Simulation summary

[rVV10] TiV2S4Se2 (space group P-3m1), on the lattice of TiSn2S4Se2: net magnetization = 0.24 Bohr magnetons per atom